First-principles data

Crystal  Space group  System  Functional  net magnetic moment μ [μB per atom]
MnCoNi2  Pmmm  -  DFT (PBEsol)  1.49
Cr4CN3  Pm-3m  under 7.5 GPa  DFT (PBEsol)  0.73
scandium indium chromium oxide (ScInCrO5)  Cmc21  -  DFT (r2SCAN)  0.25
Co-Ta compound CoTa2  Fm-3m  constrained to the CoCu2 lattice  DFT (PBE)  0.00
ordered EuS0.5Te0.5  R-3m  -  WC  3.48
manganese zirconium oxide (MnZrO3)  R3c  (0001) in-plane biaxial strain of -2%  DFT (PBE)  0.00
chromium monophosphide  I4/mmm  -  DFT (LDA)  0.00
Fe2CoNi  P4/mmm  -0.5% biaxial strain in the (001) plane  DFT (r2SCAN)  2.21
manganese tin selenide (MnSnSe3)  R3  [0001] axis strained uniaxially by +1%  DFT (PBEsol)  0.69
manganese platinum telluride (MnPtTe2)  P-3m1  -  DFT (PBE)  0.00
lithium silver vanadium oxide (LiAgV2O4)  P2/m  -  DFT (PBE)  0.50
vanadium tungsten oxide (VWO5)  Pmn21  -  DFT (PBE)  0.12